DFT results

Formula  Space group  System  Theory  Remark  Result
elementary step NH3* + Cl* ⟶ NH2* + HCl* on Cl-precovered Rh(111) at 4.0 Cl per nm²  -  supercell area of 1.01 nm²  r²SCAN+rVV10//rev-vdW-DF2  the same calculation in rev-vdW-DF2 missed its lab check on clean surfaces' barriers; an adsorbed state may be short-lived; only an estimate, as no saddle converged; the slab's lower magnetic state isn't used  reverse E_a relative to isolated adsorbed products 0.22 eV
A-type La2O3  -  Al–vacancy defect pair (Al_{La}–Vac_{O}), most stable geometry for each charge state  HSE06  not checked against measurements  (+/2+) charge transition level above the VBM 3.78 eV; pressure coefficient of ε(+2/+1) − E_V -4 meV/GPa; rate of change with pressure of E_C − E_T for the (+2/+1) level 10 meV/GPa
cubic Ca  Im-3m  r2SCAN-relaxed structure  LAK + Boltzmann transport with a constant mean free path  the same calculation in r2SCAN missed its lab check; the lattice has imaginary phonons at 295 K in one or more functionals  apparent carrier concentration from the magnitude of the mean Hall coefficient at 295 K 4.81 ×10²² cm⁻³; ratio of Hall mobility to mean free path (in nm) at 295 K 1.21 cm² V⁻¹ s⁻¹
clean Si(001)-2×1  -  reaction GeH4(g) → GeH3* + H* (dissociative adsorption) at the two atoms of one dimer (bare Si and bare Si), 2.36 nm² cell  RPBE//r²SCAN+rVV10  r2SCAN+rVV10 missed its lab check on barriers  energy barrier measured from the adsorbed state 0.34 eV; E_TS relative to separated reactants 0.30 eV; activation energy for the back reaction 2.07 eV
COOH adsorbed on Si-terminated C49-TiSi2(021) (axes a < c < b)  -  -  rev-vdW-DF2  -  total net Bader charge summed over the adsorbate atoms -0.82 e; adsorption-induced work function change at a coverage of one adsorbate per 1.36 nm² -0.45 eV; highest adsorbate normal-mode frequency (harmonic approximation) 3516 cm⁻¹
AuCu3-type ScPd3  -  -  GGA-PBEsol  not checked against measurements  ballistic conductance per unit area across the (001) plane 0.614 ×10¹⁵ S/m²; ballistic conductance per unit area across the (110) plane 0.672 ×10¹⁵ S/m²; ballistic conductance per unit area across the (111) plane 0.707 ×10¹⁵ S/m²; ⟨G/A⟩ in the ballistic limit, averaged over all plane normals 0.670 ×10¹⁵ S/m²
interstitial N atom at the coincidence interface formed by the Al3Sc(111) and Ti(0001) surfaces  -  1 solute per 0.87 nm², 1:4 surface unit cell match, twist angle 0°, Ti strain -1.6% and -1.6%  RPBE  not checked against measurements; an idealized interface, with no sites tried inside the Ti  E_seg at the most stable site, relative to a bulk Al3Sc interstitial site (negative = bound) -1.51 eV
β-Si3N4(0001) with mixed NH2 (6.0 per nm²) and NH (6.0 per nm²) termination  -  reaction N-H* + HfBr4 → N-HfBr3* + HBr (first ligand exchange), 1.50 nm² supercell  r²SCAN+rVV10  this method missed its lab check on barriers; a lower path may exist  E_TS relative to separated reactants -0.49 eV; barrier for the back reaction out of an intermediate 0.68 eV
Co adatom defect in free-standing monolayer h-BN  -  -  r²SCAN+rVV10  not checked against measurements  binding energy of the free neutral atom to the sheet (positive if bound) 0.76 eV
clean TiN(100) surface after uptake of 1.4 Cl atoms/nm²  -  reaction 1/2 Cl2(g) → Cl(surface), 0.71 nm² supercell  RPBE//r²SCAN+rVV10  not checked against measurements  average reaction energy from zero to this coverage -2.27 eV
freestanding (110)-oriented monoclinic HfO2 (P21/c) thin film with a thickness of 8 cation layers  -  clean slab with optimized in-plane lattice vectors, areas as cleaved  LDA on r²SCAN+rVV10 geometries  not checked against measurements  surface energy σ (mean of both faces) 1.70 J m-2; energy with respect to the bulk monoclinic (P21/c) phase 501.0 meV per cation; absolute vacuum-level difference between the two surfaces 0.01 eV
Cu2O(100) with 5.6 bridging OH/nm² (model of native copper oxide)  -  reaction MoOF4 → MoOF3* + F*, surface cell area 1.43 nm²  optB88-vdW//r²SCAN+rVV10  r2SCAN+rVV10 missed its lab check on barriers; a lower path may exist; an electron probably moves on adsorption  reaction barrier from the adsorbed state 1.12 eV
InGaZnO4 with an amorphous structure  -  O atom (neighbours In at 2.16 Å (which has 6 O), In at 2.19 Å (6 O), In at 2.20 Å (4 O), In at 2.24 Å (6 O); 3.47 Å from the defect) at interstitial H (charge -1; as H on metal; nearest metals Zn at 1.8 Å, In at 1.8 Å, In at 2.6 Å, In at 3.2 Å and Ga at 3.3 Å)  r²SCAN ΔSCF  not checked against measurements; a learned potential made the glass; usually not the lowest form at this charge; includes a lasting rearrangement of the glass; without the cell's charged background, about 0.2 eV higher per unit of positive charge  oxygen 1s core-level binding energy minus its mean value in the film without defects -0.55 eV
cubic Ag  Fm-3m  tensile axis ∥ [110], all other σ_ij = 0  r²SCAN  -  tensile Cauchy stress σ at a strain of 8.8% 2.64 GPa; tensile Cauchy stress σ at a strain of 10% 2.42 GPa
the aqueous cleavage of the Si-O bond of SiH2(OH)-OSiH3 (a cluster model of hydrogen silsesquioxane) by OH⁻  -  3 further explicit waters, etchant at 1 mol/L, associative path  ωB97M-V/SMD//B3LYP-D4  this method missed its lab check  contribution of the gas-phase electronic energy to Δ‡G at T = 25 °C 41.7 kJ/mol; continuum solvation contribution to the Gibbs energy of activation at 25 °C 12.4 kJ/mol; zero-point correction to the Gibbs free energy barrier at 25 °C -9.0 kJ/mol; thermal enthalpy correction to ΔG‡ (excluding ZPE) at 25 °C -4.2 kJ/mol; -TΔS term in the Gibbs free energy barrier at 25 °C 7.9 kJ/mol
Cl-terminated Ge(111) (one Cl per surface Ge atom)  -  etch step (*Ge)3GeCl + HF(g) → (*Ge)2GeClF + *GeH (HF breaking the Ge-Ge back bond), cell area 1.25 nm²  r²SCAN+rVV10  its k-points omit Γ, so the gap may be too wide  calculated band gap of the thin slab before the reaction step, including surface states 1.37 eV; calculated E_g of the thin slab at the TS, surface states included 1.27 eV; calculated thin-slab band gap including surface states with the products adsorbed 1.42 eV
wurtzite AlN  -  Mo at an interstitial site (Mo_{i}), most stable configuration on the diffusion path  GGA-PBEsol  not checked against measurements  relaxation volume for q = +2, E_F at the VBM 15.2 Å3; relaxation volume at charge +2, Fermi level at the bottom of the conduction band 28.4 Å3
Al3Sc  Pm-3m  dissolved Li, rich limits set by the pure elements or spontaneous vacancies, ignoring other compounds  RPBE on r²SCAN geometries  the same calculation in r2SCAN missed its lab check  Al-rich equilibrium activation enthalpy of diffusion via V_Al, with its most stable site as the zero of energy 2.89 eV; Q (V_Al mechanism, equilibrium, Sc-rich, from the most stable site) 1.81 eV
amorphous indium gallium zinc oxide with an atomic ratio of In:Ga:Zn = 3:1:2  -  Ga atom (bonded to 4 O; 2.88 Å from the defect) at interstitial H (charge +1; as a hydroxyl; nearest metals Zn at 2.3 Å, Ga at 2.4 Å, Zn at 2.7 Å, In at 2.8 Å and Ga at 2.9 Å)  HSE06 on r²SCAN geometries  such values missed their lab check; a learned potential made the glass; the sign means little, as η is near 1  nuclear quadrupole coupling constant C_Q of ⁷¹Ga 12.7 MHz
Si-F cleavage reaction between the OH⁻ anion and halogen-etched silicon in aqueous media (cluster model: Si(SiH3)3-F)  -  1 M etchant, 3 more waters treated explicitly, associative channel  ωB97M-V/C-PCM//B3LYP-D4  this method missed its lab check; the change with temperature is unreliable; rough, as its top isn't a saddle  log10(k_Eyring/s⁻¹) per bond at 80 °C with 1 mol/L etchant 8.6
an isolated pair of neutral Si and Sb atoms  -  lowest electronic state found, the interaction energy over the bare nuclei's repulsion  scalar-relativistic r²SCAN  not checked against measurements  Coulomb screening function at an internuclear distance of 2.2 Å -0.000577
Ag at the Cu(111)/α-Al2O3(0001) coincidence interface with Al-terminated α-Al2O3  -  area per solute 0.72 nm², supercell with 13:4 surface cells, rotation angle 13.9°, in-plane strains in Al2O3 of -4.2% and -4.2%  r²SCAN  not checked against measurements; an idealized interface, with no sites tried inside the Al2O3; the cell's two interfaces act on each other across the thin layer  ΔE_seg for the most stable segregation site, bulk Cu substitutional reference (negative = attractive) -0.66 eV
α-cristobalite SiO2(101) with 4.9 single silanols per nm²  -  etch step (*O)3Si(OH) + H2O(g) + H2O(g) → (*O)2Si(OH)2 + *OH + H2O(g) (H2O breaking the Si-O back bond, with a second H2O as the proton's relay), 1.63 nm² cell  r²SCAN+rVV10  this method missed its lab check on barriers; a higher saddle may lie on the way  energy barrier from the adsorbed state 1.71 eV; transition state energy with respect to the separated reactants 0.17 eV; reverse barrier from the adsorbed products 0.27 eV
sapphire (Al2O3)  -  Ru incorporated on the Al sublattice (Ru_{Al}), q = -1, defect density 1×10²⁰ cm⁻³, without phonon-carrier scattering, orientational average  r²SCAN + T-matrix and Boltzmann transport  this method missed its lab check on dopants that give free carriers; the defect's scattering is probably a little low  relative decrease in lattice thermal conductivity κ_L at 300 K 25 %; added lattice thermal resistivity Δ(1/κ_L) at 300 K 8.6 m K/kW